DFT results

At the r2SCAN level, a neutral Sc vacancy in ScAu (Pm-3m) (Sc-rich) shows a formation energy before geometry optimization of 2.38 eV and a ΔM_net of 0.0 Bohr magnetons.
According to r2SCAN, a neutral strontium vacancy defect (VSr) in SrCo2Ge2 (I4/mmm, no. 139) (at the Sr-rich extreme) has a formation energy before geometry optimization of 3.75 eV and a ΔM_net of 0.0 Bohr magnetons.
At the r²SCAN+rVV10 level, a neutral sulfur vacancy defect (VS) in Cs2SnSe2S (C2/m, no. 12) (at the S-rich extreme) shows a formation energy before geometry optimization of 2.57 eV and a ΔM_net of 0.0 Bohr magnetons.
According to r2SCAN, a neutral As vacancy in Ag3AsS4 (Pmn21) (As-rich) (remark: ends as S on As's site beside a vacancy of S) has a formation energy before geometry optimization of 5.79 eV.
According to r2SCAN, a neutral Cr vacancy in CrP2 (C2/m) (Cr-rich) has a formation energy before geometry optimization of 3.63 eV and a ΔM_net of 0.0 Bohr magnetons.
According to r2SCAN, a neutral As vacancy in PtAs2 (Pa-3) (As-rich) has a formation energy before geometry optimization of 3.80 eV.
At the r2SCAN level, a neutral silver vacancy defect (VAg) in Ag2In2GeS6 (Cc, no. 9) (under Ag-rich growth conditions, 4a site at x = 0, y = 0.09, z = 0) shows a formation energy before geometry optimization of 1.40 eV.
According to r2SCAN, a neutral cadmium vacancy defect (VCd) in ordered Cd0.25Zn0.75O (P3m1, no. 156) (at the Cd-rich extreme) has a formation energy before geometry optimization of 5.19 eV and a ΔM_net of 2 Bohr magnetons.